reduced-density amorphous InGaZnO4 (ρ = 5.24 g cm⁻³), Zn atom (bonded to 4 O; 3.29 Å from the defect) at interstitial H (charge +1; as a hydroxyl; nearest metals Zn at 2.4 Å, In at 2.6 Å, Zn at 2.6 Å, Zn at 2.8 Å and In at 2.9 Å)
functional: HSE06 on r2SCAN geometries
remark: such values missed their lab check; a learned potential made the glass
C_Q (e²qQ/h) of ⁶⁷Zn: 21.4 MHz